Simulation summary

cubic BAs (F-43m), Cr on B's site, charge +1, 2 unpaired electrons, no free-carrier scattering, 1e20 defects/cm³ by PBEsol (partly with r2SCAN force constants) + T-matrix and Boltzmann transport (remark: the same calculation in r2SCAN missed its lab check on dopants that give free carriers; leaves out scattering by the defect's spin or reorientation; from a small supercell, whose images affect the defect strongly) → lattice thermal conductivity at room temperature with defect scattering from the mass difference only 354 W/(m K), κL (300 K, defect IFC perturbation only) 130 W/(m K)
diamond (carbon), Si_i defect, charge state -1, 1 unpaired electron, free-carrier scattering neglected, defect concentration 1 × 10²⁰ cm⁻³ by r2SCAN + T-matrix and Boltzmann transport (remark: this method missed its lab check on dopants that give free carriers; leaves out scattering by the defect's spin or reorientation) → LTC at room temperature with the defect modelled as massless and altering only the interatomic force constants 652 W/(m K)
4H-silicon carbide, Au_Si defect, 4H polytype, 1×10²⁰ cm⁻³ neutral defects on hexagonal Si sites, 3 unpaired electrons each by HSE06 (partly with r2SCAN force constants) + T-matrix and Boltzmann transport (remark: the same calculation in r2SCAN missed its lab check; leaves out scattering by the defect's spin or reorientation; from a small supercell, whose images affect the defect strongly) → lattice thermal conductivity perpendicular to the c axis at room temperature 148 W/(m K), κL ∥ c at room temperature 130 W/(m K)
MgO (magnesium oxide) (Fm-3m), Ti_Mg defect, [defect] = 1×10²⁰ cm⁻³, q = +2, ignoring scattering from mobile carriers by HSE06 (partly with r2SCAN force constants) + T-matrix and Boltzmann transport (remark: the same calculation in r2SCAN missed its lab check on dopants that give free carriers) → lattice thermal conductivity at room temperature with defect scattering from the mass difference only 49.3 W/(m K)
wurtzite aluminum nitride (P6_3mc), B_N defect, defects of charge -2, no scattering by free electrons or holes, mean over crystal directions by PBEsol (partly with r2SCAN force constants) + T-matrix and Boltzmann transport (remark: the same calculation in r2SCAN missed its lab check on dopants that give free carriers; the defect's scattering is probably a little low; the change in the bonds probably reaches beyond the atoms calculated) → lattice thermal conductivity at room temperature for a defect concentration of 1 × 10¹⁷ cm⁻³ 312 W/(m K), lattice thermal conductivity at room temperature for a defect concentration of 1 × 10¹⁸ cm⁻³ 308 W/(m K), κ_lat(300 K) at a defect concentration of 1×10¹⁹ cm⁻³ 275 W/(m K), phonon thermal conductivity at room temperature and a defect density of 1 × 10²⁰ cm⁻³ 162 W/(m K), lattice part of the thermal conductivity at room temperature with 1 × 10²¹ defects per cm³ 56.1 W/(m K)
c-silicon, Au_i defect, [defect] = 1×10²⁰ cm⁻³, q = +1, ignoring scattering from mobile carriers by HSE06 (partly with r2SCAN force constants) + T-matrix and Boltzmann transport (remark: the same calculation in r2SCAN missed its lab check on dopants that give free carriers; from a small supercell, whose images affect the defect strongly; rough, as an atom is too loosely held to be harmonic) → LTC at room temperature with the defect modelled as massless and altering only the interatomic force constants 101 W/(m K)
ZnInGaO4 (R3m), Sb on In's site, ordered model, charge +2, no free-carrier scattering, 1e20 defects/cm³, averaged over directions by r2SCAN + T-matrix and Boltzmann transport (remark: this method missed its lab check on dopants that give free carriers; the real, disordered material conducts heat much less well) → lattice thermal conductivity at room temperature with defect scattering from the mass difference only 24.7 W/(m K)
monoclinic HfO2 (P21/c), Sc on Hf's site, charge -1, no free-carrier scattering, averaged over directions by PBEsol (partly with r2SCAN force constants) + T-matrix and Boltzmann transport (remark: the same calculation in r2SCAN missed its lab check on dopants that give free carriers; the defect's scattering is probably a little low; the host's anharmonic force constants fit less well than usual) → lattice thermal conductivity at room temperature for a defect concentration of 1 × 10¹⁷ cm⁻³ 13.1 W/(m K), lattice thermal conductivity at room temperature for a defect concentration of 1 × 10¹⁸ cm⁻³ 13.1 W/(m K), κ_lat(300 K) at a defect concentration of 1×10¹⁹ cm⁻³ 13.0 W/(m K), phonon thermal conductivity at room temperature and a defect density of 1 × 10²⁰ cm⁻³ 12.3 W/(m K), lattice part of the thermal conductivity at room temperature with 1 × 10²¹ defects per cm³ 8.88 W/(m K)
alpha-alumina (R-3c), Be_Al defect, charge state +3, off-center Be, free-carrier scattering neglected, defect concentration 1×10²⁰ cm⁻³, directionally averaged by r2SCAN + T-matrix and Boltzmann transport (remark: this method missed its lab check on dopants that give free carriers; the defect's scattering is probably a little low) → κph at room temperature for a 20 nm phonon-boundary scattering length 10.4 W/(m K), κph at room temperature for a 100 nm phonon-boundary scattering length 16.2 W/(m K), κph at room temperature for a 1000 nm phonon-boundary scattering length 23.9 W/(m K)
diamond-cubic germanium (Fd-3m), Si_i defect, N_defect = 1E+20 cm-3, zero defect charge by r2SCAN + T-matrix and Boltzmann transport (remark: this method missed its lab check) → LTC at room temperature with the defect modelled as massless and altering only the interatomic force constants 30.2 W/(m K)
β-silicon nitride, Hf_Si defect, direction-averaged, at a neutral defect density of 1e20 cm^-3 by PBEsol (partly with r2SCAN force constants) + T-matrix and Boltzmann transport (remark: the same calculation in r2SCAN missed its lab check; this method makes the pure crystal's conductivity far too high) → κph at room temperature for a 20 nm phonon-boundary scattering length 15.7 W/(m K), κph at room temperature for a 100 nm phonon-boundary scattering length 26.2 W/(m K), κph at room temperature for a 1000 nm phonon-boundary scattering length 35.2 W/(m K)
cubic aluminum arsenide, N_As defect, N_defect = 1E+20 cm-3, zero defect charge by HSE06 (partly with r2SCAN force constants) + T-matrix and Boltzmann transport (remark: the same calculation in r2SCAN missed its lab check) → lattice thermal conductivity at room temperature with defect scattering from the mass difference only 59.3 W/(m K), κL (300 K, defect IFC perturbation only) 56.8 W/(m K)